Compound; Symmetry; Case; Functional; Result
Mg2Cd3S5; R3m; neutral Mg vacancy (site 1 of 2), 30-atom cell; HSE06 hybrid DFT; "theoretical largest energy gap near the Fermi level 2.249 eV; theoretical HOMO-LUMO energy gap ΔEHL 0.060 eV; total spin moment ms of the cell 2 μB; largest atomic spin magnetic moment 0.419 μB"
cubic PbS2 (lead(IV) sulfide); Pa-3, #205; -; PET-MAD-S 1.6 (machine-learned potential); E_form -0.41 eV/atom